Calculated properties

HSE06 hybrid DFT predicts that an O vacancy near the interface of HfO2 on Ge(001) (2.3 Å into the amorphous HfO2 from interface 2, the lower (001) face of Ge against HfO2, at a site bonded to 3 Hf) (remark: one site in one model; shallow levels aren't counted; a lower structure may be missing) has a Fermi-level-independent charge state within the band gap of Ge of 2 e.

TASK predicts that GeO2/Ge(110) interface with a nearby oxygen vacancy (4.4 Å deep in the a-GeO2 layer measured from interface 1, bonded to 2 Ge) (remark: one site in one model; shallow levels aren't counted) has a Fermi-level-independent charge state within the band gap of Ge of 0.00 e.

HSE06 hybrid DFT predicts that interstitial O in the Al2O3/Ge(001) interface region (0.5 Å into the Ge from interface 2, the lower (001) face of Ge against Al2O3, bonded to 3 Ge at charge 0, bonded to 1 Al + 2 Ge at charge -2) (remark: one site in one model; shallow levels aren't counted) has a Fermi-level-independent charge state within the band gap of Ge of 0.00 e.